First-principles data

According to DFT-r2SCAN, the 90° Shockley partial in GaSb [F-43m] (Burgers vector 1/6⟨112⟩, line along ⟨110⟩, glide plane (111), core structure: glide set, with the double-period reconstruction, dipole array with cores 21 Å apart) (remark: not checked against measurements) has a shortest Ga-Sb bond length at the Sb core of 2.60 Å, a d_max(Ga–Sb) at the Sb core of 2.78 Å and a Sb-Sb bond length at the Sb core of 2.91 Å.